Task: estimate the RPA@r2SCAN result for CeSnO4 in P4/mmm.
Answer: mixing energy relative to CeO2 and SnO2 in the Fm-3m structure 142.3 meV per atom